DFT results

HSE06 ΔSCF on r2SCAN+rVV10 geometries predicts that an O atom (bonded to C and Si; accepting an H bond from O) of intact adsorbed (3-aminopropyl)triethoxysilane on hydroxylated monoclinic HfO2(-111), with 2.3 terminal OH and 2.3 bridging OH per nm² (coverage 0.76 per nm²) (remark: not checked against measurements; partly dissociated, with a bond stretched by over 18%; a bond of the surface opens) has a core-level O 1s binding-energy shift (relative to O bonded to C and Si in gaseous APTES) of -0.37 eV.
HSE06 ΔSCF on r2SCAN geometries gives an O atom (neighbours Ga at 1.88 Å (which has 4 O), In at 2.12 Å (5 O), In at 2.18 Å (5 O); 2.89 Å from the defect) at an O vacancy (charge +2; the missing O was bonded to 3 In; nearest metals In at 2.3 Å, In at 2.4 Å, In at 3.0 Å, Ga at 3.5 Å and In at 3.6 Å) in low-density amorphous InGaZnO4 (5.53 g/cm³) (remark: not checked against measurements; a learned potential made the glass; includes a lasting rearrangement of the glass; without the cell's charged background, about 0.2 eV higher per unit of positive charge) an O 1s binding energy relative to the average for oxygen in the defect-free film of -0.11 eV.
r2SCAN ΔSCF on HSE06 geometries predicts that an O atom (bonded to 2 Si at 1.63 to 1.64 Å with an angle of 147°; 2.7 Å from the defect's centre; 2.7 Å into the amorphous Si4O5N2 from the interface) at a Si dangling bond (backed by three Si, a model of the Pb1 centre) with added OH (charge 0; 0.1 Å into the amorphous Si4O5N2 from the interface) in a stack of Si4O5N2 on Si(001) (remark: atoms' shifts narrowly missed their lab check; one small model of the interface) has an oxygen 1s binding energy minus its average over the interior of the amorphous Si4O5N2 lacking the defect of 0.06 eV.
LAK ΔSCF on r2SCAN geometries predicts that an O atom (neighbours Ga at 1.81 Å (which has 4 O), Zn at 1.91 Å (4 O), In at 2.11 Å (6 O)) in a-InGaZnO (In:Ga:Zn = 2:2:1) (defect-free, quenched sample 3) (remark: not checked against measurements; a learned potential made the glass) has an O 1s binding energy relative to the average for oxygen in the defect-free film of -0.10 eV.
HSE06 ΔSCF on r2SCAN geometries gives interstitial Au in alpha-quartz SiO2 [P3221] (charge +1, atom: O with 2 Si at 1.68 to 1.69 Å and 1 Au at 2.07 Å, 2.1 Å from the defect) (remark: such values missed their lab check) an O 1s BE shift vs. pristine crystal of 1.87 eV.
r2SCAN ΔSCF on HSE06 geometries predicts that an O atom (bonded to 2 Si at 1.61 Å with an angle of 144°; 5.7 Å into the amorphous SiO2 from the interface) in a stack of SiO2 on Si0.75Ge0.25(001) strained to Si (remark: atoms' shifts narrowly missed their lab check; one small model of the interface; the alloy is an ordered stand-in) has an oxygen 1s binding energy minus its average over the interior of the amorphous SiO2 layer of -0.01 eV.
LAK ΔSCF on r2SCAN geometries predicts that an O atom (neighbours Ga at 1.81 Å (which has 4 O), Ga at 1.82 Å (4 O); 3.42 Å from the defect) at an O vacancy holding one H (charge -1; as H on metal; the missing O was bonded to 1 In, 1 Ga and 1 Zn; nearest metals Zn at 1.5 Å, Ga at 1.6 Å, In at 2.4 Å, Ga at 3.1 Å and Zn at 3.3 Å) in a-InGaZnO (In:Ga:Zn = 1:3:2) (remark: not checked against measurements; a learned potential made the glass; the structure isn't a minimum in HSE06; metals trap two of the electrons, and in HSE06 such forms are almost never as stable as charge +1; without the cell's charged background, about 0.2 eV higher per unit of positive charge) has an O 1s binding energy relative to the average for oxygen in the defect-free film of -0.64 eV.
PBEsol ΔSCF on r2SCAN geometries gives an O atom (bonded to 3 Zr at 2.08 to 2.16 Å; 4.2 Å into the monoclinic ZrO2(010) from the electrode's outer plane) in a stack of TiN(001)/m-ZrO2(010)/TiN(001) (+5.5 O/nm²) (remark: atoms' shifts narrowly missed their lab check; one small model of the interface; the shift's zero is unsure by a few tenths of an eV) an O 1s peak shift towards higher binding energy from the average position in monoclinic ZrO2(010) at 3 to 5.5 Å from the metal surface of -0.31 eV, a ΔE_init(O 1s) relative to the mean binding energy 3–5.5 Å from the metal in monoclinic ZrO2(010) of -0.27 eV and an O 1s core-level shift (CLS), final-state part only, relative to the mean BE 3–5.5 Å from the metal in the monoclinic ZrO2(010) layer of -0.04 eV.
HSE06 ΔSCF on r2SCAN geometries predicts that S on O's site in rutile SnO2 [P42/mnm] (charge 0, atom: O with 3 Sn at 1.94 to 2.04 Å, 4.2 Å from the defect) (remark: such values missed their lab check) has an O 1s BE shift vs. pristine crystal of 0.48 eV.
r2SCAN ΔSCF gives an O atom (bonded to 3 Ti at 1.99 to 2.13 Å and 1 Zr at 2.03 Å; 1.1 Å outside the electrode's outer plane that the polarization points towards) in a stack of orthorhombic Hf0.5Zr0.5O2 capacitor with TiN(111) electrodes (remark: atoms' shifts narrowly missed their lab check; one small model of the interface; the stack's own moments are left out; the shift's zero is unsure by a few tenths of an eV) an O 1s BE shift (vs. mean line in orthorhombic Hf0.5Zr0.5O2, 3–5.5 Å from the metal) of -0.49 eV.
HSE06 ΔSCF gives an added O atom (bonded to 1 C at 1.41 Å and 2 Si at 1.79 Å; 0.8 Å into the 4H-SiC from the interface at the C face (000-1) of 4H-SiC) at interstitial O (charge +1; spin moment 1 μB; 0.8 Å into the 4H-SiC from the interface at the C face (000-1) of 4H-SiC) in a stack of nitrided SiO2/4H-SiC (polar faces) (remark: atoms' shifts narrowly missed their lab check; one small model of the interface; the mean of any spin-split line; a lower structure may be missing; includes this model's interface dipole) an oxygen 1s binding energy minus its average over the interior of the amorphous SiO2 lacking the defect of 2.45 eV.
PBEsol ΔSCF on r2SCAN+rVV10 geometries predicts that an O atom (bonded to H and C, and to Ti of the surface) of intact adsorbed iPrOH on clean C54 TiSi2(001) surface (coverage 0.64 per nm²) (remark: not checked against measurements; the thin slab distorts; the surface is metastable, as it has a lower form) has a core-level O 1s binding-energy shift (relative to O bonded to H and C in gaseous iPrOH, after adding the adsorbate-free surface's work function) of -0.68 eV.
r2SCAN ΔSCF gives an O atom (neighbours Zn at 2.03 Å (which has 4 O), In at 2.12 Å (6 O), In at 2.14 Å (5 O), Zn at 2.23 Å (4 O); 3.64 Å from the defect) at an O vacancy holding two H (charge 0; as two H on metals; the missing O was bonded to 2 In, 1 Ga and 1 Zn; nearest metals In at 2.1 Å, In at 2.1 Å, Ga at 2.3 Å, Zn at 2.8 Å and Ga at 3.3 Å) in a-InGaZnO (In:Ga:Zn = 3:1:2) (remark: not checked against measurements; a learned potential made the glass; includes a lasting rearrangement of the glass) an O 1s binding energy relative to the average for oxygen in the defect-free film of -0.28 eV.
r2SCAN ΔSCF on HSE06 geometries gives an O atom (bonded to 2 Hf at 2.02 to 2.11 Å and 1 Zr at 2.12 Å; 0.6 Å into the amorphous Hf0.5Zr0.5O2 from the SiO2/Hf0.5Zr0.5O2 interface nearest the channel's upper face) in a stack of Hf0.5Zr0.5O2/SiO2 bilayer on (001) silicon (remark: atoms' shifts narrowly missed their lab check; one small model of the interface; a final state kept from drawing electrons into an empty level; includes this model's interface dipole) an O 1s core-level shift relative to the mean binding energy inside the amorphous SiO2 on the channel's top face of -0.98 eV.
r2SCAN ΔSCF on r2SCAN+rVV10 geometries gives an O atom (bonded to C, and to Ti of the surface; accepting an H bond from O) of intact adsorbed hexafluoroacetylacetone (enol) on fully oxygen-covered TiN(111), with the O adatoms extending the N sublattice and a third of them carrying H (coverage 1.08 per nm²) (remark: not checked against measurements; an idealized termination; a bond of the surface opens) a core-level O 1s binding-energy shift (relative to O bonded to C in gaseous Hhfac, after adding the adsorbate-free surface's work function) of -3.86 eV, an initial-state part of the O 1s shift (relative to O bonded to C in gaseous Hhfac, after adding the adsorbate-free surface's work function) of -1.66 eV and a final-state (screening) part of the O 1s shift (relative to O bonded to C in gaseous Hhfac, after adding the adsorbate-free surface's work function) of -2.20 eV.
HSE06 ΔSCF predicts that an O atom (bonded to 1 H at 0.99 Å, 1 Ga at 1.89 Å, 1 In at 2.15 Å and 1 Zn at 2.27 Å; bonded to the added H; 1.4 Å into the amorphous InGaZnO4 from the interface) at an O vacancy with added 2 H (charge +2; 1.0 Å into the amorphous SiO2 from the interface) in a stack of a-SiO2 on a-InGaZnO4 (remark: atoms' shifts narrowly missed their lab check; one small model of the interface; includes a wider rearrangement of the stack) has an oxygen 1s binding energy minus its average over the interior of the amorphous InGaZnO4 lacking the defect of 1.84 eV.
HSE06 ΔSCF on r2SCAN geometries gives a vacancy of O next to interstitial H in α-Al2O3 [R-3c] (charge -1, atom: O with 3 Al at 1.79 to 1.89 Å, 3.9 Å from the defect) (remark: such values missed their lab check) an O 1s BE shift vs. pristine crystal of -1.10 eV.
RPBE ΔSCF on r2SCAN+rVV10 geometries predicts that an O atom (bonded to O, and to 2 Co of the surface) of intact adsorbed O2 on bare Co(0001) (coverage 1.19 per nm²) (remark: not checked against measurements; at best metastable, as a reacted form is lower) has a work-function-corrected O 1s binding energy shift vs. O with 2 bonded H neighbours in H2O vapour (Φ of the adsorbate-free surface added) of -4.27 eV.
HSE06 ΔSCF on r2SCAN geometries predicts that an O atom (of a hydroxyl; neighbours Ga at 2.00 Å (which has 6 O), In at 2.17 Å (4 O); H at 0.970 Å; 0.97 Å from the defect) at interstitial H (charge -1; as a hydroxyl; nearest metals In at 2.6 Å, Ga at 2.6 Å, Ga at 2.8 Å, In at 2.8 Å and In at 3.1 Å) in a-InGaZnO (In:Ga:Zn = 10:1:1) (remark: a learned potential made the glass; it may ionize in a larger cell; metals trap two of the electrons, and in HSE06 such forms are almost never as stable as charge +1; includes a lasting rearrangement of the glass; without the cell's charged background, about 0.2 eV higher per unit of positive charge) has an O 1s binding energy relative to the average for oxygen in the defect-free film of 1.76 eV.
HSE06 ΔSCF on r2SCAN geometries gives an O atom (neighbours Ga at 1.85 Å (which has 4 O), In at 2.10 Å (5 O), In at 2.17 Å (5 O); 2.63 Å from the defect) at an O vacancy holding one H (charge +1; as H on metal; the missing O was bonded to 2 In and 2 Zn; nearest metals Zn at 1.8 Å, Zn at 2.0 Å, In at 2.3 Å, In at 2.6 Å and Ga at 3.4 Å) in amorphous In-Ga-Zn oxide (In:Ga:Zn = 2:1:1) (remark: not checked against measurements; a learned potential made the glass; without the cell's charged background, about 0.2 eV higher per unit of positive charge) an O 1s binding energy relative to the average for oxygen in the defect-free film of 0.63 eV.
PBEsol ΔSCF on HSE06 geometries gives an O atom (bonded to 1 Si at 1.61 Å and 1 Hf at 1.98 Å with an angle of 148°; 5.4 Å into the amorphous HfSiO4 from the interface) in a stack of HfSiO4 on Si(001) (remark: atoms' shifts narrowly missed their lab check; one small model of the interface) an oxygen 1s binding energy minus its average over the interior of the amorphous HfSiO4 layer of -0.55 eV, an O 1s BE shift due to initial-state effects, relative to the average BE inside the a-HfSiO4 layer of -0.48 eV and a core-hole screening contribution to the O 1s shift with respect to the average line in the interior of the amorphous HfSiO4 of -0.07 eV.
HSE06 ΔSCF on r2SCAN geometries gives Rh on Zr's site in monoclinic ZrO2 [P21/c] (charge -1, atom: O with 1 Rh at 1.99 Å and 2 Zr at 2.05 to 2.09 Å, 2.0 Å from the defect) (remark: such values missed their lab check) an O 1s XPS chemical shift vs. the equivalent site in the defect-free crystal of 0.09 eV and an O 1s core-level shift with respect to the site-averaged pristine bulk value of -0.16 eV.
r2SCAN ΔSCF gives an O atom (neighbours Ga at 1.84 Å (which has 4 O), Ga at 1.91 Å (3 O), In at 2.16 Å (6 O); 3.09 Å from the defect) at an O vacancy (charge 0; the missing O was bonded to 2 In, 1 Ga and 1 Zn; nearest metals Ga at 1.7 Å, Zn at 1.7 Å, In at 2.5 Å, In at 3.0 Å and Ga at 3.5 Å) in a-InGaZnO (In:Ga:Zn = 5:1:3) (remark: not checked against measurements; a learned potential made the glass) an O 1s binding energy relative to the average for oxygen in the defect-free film of -0.22 eV.
r2SCAN ΔSCF gives the O atom (of those within 4 Å) whose 1s level changes most at an O vacancy (charge 0) in a-InZnO (In:Zn = 1:1) (remark: not checked against measurements; a learned potential made the glass; some sites may ionize in a larger cell; some sites aren't minima in HSE06; some sites include a lasting rearrangement of the glass) a mean shift in O 1s core-electron binding energy (ΔCEBE) across 15 sites, measured from the oxygen average in the defect-free film of -0.01 eV, a XPS binding-energy shift of O 1s from the oxygen average in the defect-free film (lowest value among 15 sites) of -0.52 eV, a ΔBE(O 1s) relative to the O mean in the defect-free film (max of 15 sites) of 0.70 eV, a 1σ of the O 1s CLS (N = 15 sites) of 0.34 eV, a ΔBE(O 1s) vs. the defect-free film's O mean, avg. of the 5 sites bonded to 2 In + 2 Zn of 0.01 eV and a ΔBE(O 1s) vs. the defect-free film's O mean, avg. of the 5 sites bonded to 1 In + 3 Zn of 0.18 eV.
LAK ΔSCF on r2SCAN geometries gives an O atom (of a hydroxyl; neighbours Zn at 2.00 Å (which has 3 O), Zn at 2.03 Å (4 O), Zn at 2.08 Å (5 O); H at 1.008 Å; 1.01 Å from the defect) at interstitial H (charge -1; as a hydroxyl; nearest metals Zn at 2.3 Å, Zn at 2.3 Å, Zn at 2.6 Å, Zn at 2.7 Å and Zn at 2.9 Å) in a-InZnO (In:Zn = 1:5) (remark: a learned potential made the glass; it may ionize in a larger cell; metals trap two of the electrons, and in HSE06 such forms are almost never as stable as charge +1; without the cell's charged background, about 0.2 eV higher per unit of positive charge) an O 1s binding energy relative to the average for oxygen in the defect-free film of 0.72 eV.
r2SCAN ΔSCF predicts that a N-for-O substitution (N_O) in cubic Y2O3 [Ia-3, cubic] (charge -1, atom: O with 4 Y at 2.22 to 2.36 Å, 3.0 Å from the defect) (remark: such values missed their lab check) has an O 1s BE shift vs. pristine crystal of -0.39 eV, an initial-state O 1s binding-energy shift with respect to the pristine crystal of -0.36 eV and a final-state term of the O 1s CLS (referenced to the defect-free bulk) of -0.03 eV.
r2SCAN ΔSCF predicts that an O atom (neighbours In at 2.17 Å (which has 6 O), In at 2.18 Å (6 O), In at 2.20 Å (5 O), In at 2.24 Å (4 O); 3.14 Å from the defect) at an O vacancy holding one H (charge -1; as H on metal; the missing O was bonded to 4 In; nearest metals In at 2.1 Å, In at 2.3 Å, In at 2.3 Å, In at 2.6 Å and Ga at 3.1 Å) in a-InGaO (In:Ga = 1:1) (remark: not checked against measurements; a learned potential made the glass; it may ionize in a larger cell; metals trap two of the electrons, and in HSE06 such forms are almost never as stable as charge +1; without the cell's charged background, about 0.2 eV higher per unit of positive charge) has an O 1s binding energy relative to the average for oxygen in the defect-free film of 0.01 eV.
HSE06 ΔSCF predicts that an O atom (bonded to 1 H at 0.99 Å and 2 Si at 1.74 to 1.88 Å; bonded to the added H; 1.0 Å into the amorphous SiO2 from the interface) at interstitial H (charge +1; 1.3 Å into the amorphous SiO2 from the interface) in a stack of SiO2 on Si(110) (remark: atoms' shifts narrowly missed their lab check; one small model of the interface) has an oxygen 1s binding energy minus its average over the interior of the amorphous SiO2 lacking the defect of 2.20 eV.
r2SCAN ΔSCF predicts that an O atom (neighbours Zn at 1.94 Å (which has 4 O), Zn at 1.96 Å (3 O), Zn at 2.16 Å (5 O), In at 2.27 Å (6 O); 2.52 Å from the defect) at an O vacancy (charge +2; the missing O was bonded to 1 In and 3 Zn; nearest metals Zn at 2.1 Å, In at 2.2 Å, Zn at 2.3 Å, Zn at 2.4 Å and In at 3.4 Å) in a-InZnO (In:Zn = 1:3) (remark: not checked against measurements; a learned potential made the glass; includes a lasting rearrangement of the glass; without the cell's charged background, about 0.2 eV higher per unit of positive charge) has an O 1s binding energy relative to the average for oxygen in the defect-free film of 0.08 eV.
PBEsol ΔSCF on HSE06 geometries gives an O atom (bonded to 3 Al at 1.73 to 1.89 Å; 2.9 Å from the defect's centre; 3.2 Å into the amorphous Al2O3 from the interface) at an O vacancy with added N (charge -1; 5.3 Å into the amorphous Al2O3 from the interface) in a stack of a-Al2O3 on a-In3GaZn2O8 (remark: atoms' shifts narrowly missed their lab check; one small model of the interface) an O 1s core-level shift relative to the same atom in the defect-free structure of -0.43 eV, an initial-state part of the defect-induced O 1s BE shift (same atom, with vs. without the defect) of -0.43 eV and a final-state (screening) contribution to the O 1s binding energy shift relative to the same atom in the defect-free structure of 0.00 eV.
LAK ΔSCF on r2SCAN geometries predicts that an O atom (of a hydroxyl; neighbours In at 2.12 Å (which has 6 O), In at 2.12 Å (5 O), In at 2.38 Å (6 O); H at 0.978 Å; 0.98 Å from the defect) at interstitial H (charge +1; as a hydroxyl; nearest metals In at 2.3 Å, In at 2.6 Å, Zn at 2.6 Å, In at 2.6 Å and In at 2.8 Å) in a-InGaZnO (In:Ga:Zn = 4:1:1) (remark: a learned potential made the glass; without the cell's charged background, about 0.2 eV higher per unit of positive charge) has an O 1s binding energy relative to the average for oxygen in the defect-free film of 1.77 eV.
HSE06 ΔSCF on r2SCAN+rVV10 geometries gives an O atom (in CH3O3S, which has no bond to the surface; bonded to S; accepting an H bond from N; one of 3 alike) of reacted MeSO3H (split into CH3O3S (with no bond to the surface) and H (on N)) on Si3N4(0001) (β phase, NH2: 6.0 nm⁻², NH: 6.0 nm⁻²) (coverage 0.67 per nm²) (remark: not checked against measurements; other products may be lower) a shift in oxygen 1s binding energy from that of oxygen bonded to sulfur in methanesulfonic acid vapor of -3.13 eV.